First-principles data

When Cr2FeRuN (space group P4/mmm) is calculated with SevenNet-l3i5 (machine-learned potential) (remark: without LO-TO splitting), the top optical phonon is 660 cm-1.

When ZrTiSi2 (space group Pmc21) (+2% uniaxial strain along [001]) is calculated with r2SCAN, the density of states within about 0.2 eV of the Fermi level is 0.288 states/eV per atom, the energy relative to the unstrained cell is 3.485 meV/atom and the uniaxial stress, positive in tension is 3.419 GPa.

When Mg2Co3O5 (space group Imm2) is calculated with PBEsol, the energy of formation is -1.46 eV/atom.

We ran PBEsol on In₂Ga₃N₅ (space group C2) (-3% uniaxial strain along [010]) and found that its volume is 12.8 Å³/atom.

When ScBa₂TaO₆ (space group P4/mmm) (P4/mmm order with 67% unlike pairs) is calculated with r2SCAN+rVV10 (remark: doubtful: it includes the strain energy of another functional's geometry), the energy of formation is -3.58 eV/atom.

We ran PBEsol on TaBiS₅ (space group Pm) (remark: doubtful: it includes the strain energy of another functional's geometry) and found that its energy of formation is -0.28 eV/atom.

Measurements on unstrained Re (P63/mmc) find a density of 21100 kg/m³, or 21.1 g/cm³ (300 K). Measurements on unstrained Re (hcp (A3), P63/mmc) find a = 2.76, c = 4.45 Å (298 K). We ran PBEsol on hcp Re (+1.5% biaxial strain in the (0001) plane) and found that its lattice constant a is 2.792 Å, its lattice constant c is 4.393 Å, its density is 20.85 g/cm³, its mean distance to the nearest neighbour is 2.725 Å, its shortest distance from Re to its first shell of neighbours is 2.725 Å and its longest distance from Re to its first shell of neighbours is 2.792 Å.

We ran PBE on Ge₂As₂Te₅ (space group P-3m1) and found that its hole mass (harmonic mean over directions) is 0.068 m_e.

When In₄GaN₅ (space group Imm2) is calculated with PET-OMAD-S (machine-learned potential), the shear modulus (Hill average) is 56.69 GPa, the Young's modulus (Hill average) is 149.5 GPa, the Poisson's ratio (Hill average) is 0.319, the Vickers hardness (empirical estimate) is 8.560 GPa, the longitudinal speed of sound in a polycrystal is 5.596 km/s and the transverse speed of sound in a polycrystal is 2.888 km/s.

When GeSi3 (space group P-4m2) (+3% biaxial strain in the (100) plane, other dimensions held) is calculated with GW (G0W0 from PBEsol), the calculated smallest direct gap is 0.950 eV.

We ran LDA on SrSnO₂ (space group P4mm) and found that its hole mass (harmonic mean over directions) is 0.653 m_e.

When VSn3S7Se (space group P3m1) is calculated with LDA, the net moment is 0.09 μB/atom.

When CGeSi₁₄ (space group P-4m2) is calculated with GFN1-xTB (tight binding), the shear modulus (Hill average) is 47.91 GPa, the Young's modulus (Hill average) is 122.6 GPa, the elastic constant C11 is 161.0 GPa, the elastic constant C12 is 48.11 GPa, the elastic constant C13 is 69.44 GPa and the elastic constant C33 is 137.6 GPa.

We ran MACE-MPA-0 (machine-learned potential) on SnSiO₄ (space group P2) and found that its energy of formation is -2.19 eV/atom.

We ran HSE06@PBE on a sheet of Mo2S3Se (+2.4% biaxial strain in its plane) and found that its calculated band gap is 1.56 eV.

In experiments on SrTiO3 (Pm-3m), the formation enthalpy is -1672.4 kJ/mol, or -3.4666 eV/atom (298 K). We ran MACE-MPA-0 (machine-learned potential) on SrTiO₃ (space group R3m) and found that its energy of formation is -3.30 eV/atom.